- Ni3GeSi2 (Pmm2), [001], [100] shear strain component = +2.25%: DFT-r2SCAN mean distance to the nearest neighbour 2.323 Å, shortest distance from Ni to its first shell of neighbours 2.289 Å, longest distance from Ni to its first shell of neighbours 2.725 Å
- BaZrPd2Sb2 (P-3m1), +3% biaxial strain in the (0001) plane, other dimensions held: DFT-r2SCAN mean distance to the nearest neighbour 2.960 Å, shortest distance from Sb to its first shell of neighbours 2.808 Å, longest distance from Sb to its first shell of neighbours 3.595 Å
- potassium barium bismuth oxide KBa2BiO5 (Immm), (010) biaxial strain, ε∥ = -1.5%, ε⊥ = 0: DFT-HSE06 mean distance to the nearest neighbour 2.306 Å, shortest distance from Bi to its first shell of neighbours 2.084 Å, longest distance from Bi to its first shell of neighbours 2.104 Å
- Ir12Co2Ni intermetallic (I4/m), (001) biaxial strain, ε∥ = +1.6%, ε⊥ = 0: DFT-PBEsol mean distance to the nearest neighbour 2.671 Å, shortest distance from Ir to its first shell of neighbours 2.664 Å, longest distance from Ir to its first shell of neighbours 2.756 Å
- AlSnSb (P-3m1), on the lattice of AlGeSb: DFT-r2SCAN mean distance to the nearest neighbour 2.578 Å, mean distance from the Sn site to its 4 nearest neighbours 2.677 Å
- C2N2S (Pbca), (100) biaxial strain, ε∥ = +3%, ε⊥ = 0: r2SCAN+D3(BJ) mean distance to the nearest neighbour 1.264 Å, shortest distance from N to its first shell of neighbours 1.157 Å, longest distance from N to its first shell of neighbours 1.157 Å
- cadmium chromium vanadium oxide CdCr2VO6 (R3), uniaxial strain ε = +3% along [11-20]: DFT-r2SCAN (remark: doubtful: the cells may differ in a second way, such as a distortion that only some of them made, so their differences needn't come from the stated change) mean distance to the nearest neighbour 1.954 Å, shortest distance from O to its first shell of neighbours 1.829 Å
- ε-Au3In, [010], [100] shear strain component = +2.25%: DFT-r2SCAN mean distance to the nearest neighbour 2.893 Å, shortest distance from In to its first shell of neighbours 2.886 Å, longest distance from In to its first shell of neighbours 3.037 Å